First-principles data

At the r²SCAN+rVV10 level, the reaction Ru(dmpd)2 → C14H21Ru* + H* (by C-H scission; Ru(dmpd)2 = bis(2,4-dimethylpentadienyl)ruthenium) on Cu (111), bare (1.48 nm² surface unit cell) shows a dTS(C–H) of the bond cleaved in the reaction of 1.71 angstrom, a lower bound on the imaginary frequency along the reaction coordinate at the transition state of 905 cm^-1 and a zero-point energy correction to the transition-state energy relative to the separated reactants of -0.23 eV.

According to r²SCAN+rVV10, the reaction Hf(NEtMe)4 → C12H31HfN4* + H* (by C-H scission, on the surface's metal atoms; Hf(NEtMe)4 = tetrakis(ethylmethylamido)hafnium) on Mo(110), with half a layer of O in threefold hollows (2×1) (1.12 nm² cell) (remark: crowded by its periodic images; other bonds change too) has a dTS(C–H) of the bond cleaved in the reaction of 1.37 angstrom, a lower bound on the imaginary frequency along the reaction coordinate at the transition state of 336 cm^-1 and a zero-point energy correction to the transition-state energy relative to the separated reactants of -0.01 eV.